Experiment gives SiO2 (phase not stated) a band gap of 9.0 eV (300 K). orthorhombic silica (Ama2, no. 40) was studied in HSE06@PBE, where its computed band gap equals 7.6 eV.
Cs2TeSe2 (Cmc21) (+1.6% uniaxial strain along [010]) was studied in r²SCAN0, where its computed minimum direct band gap equals 2.442 eV.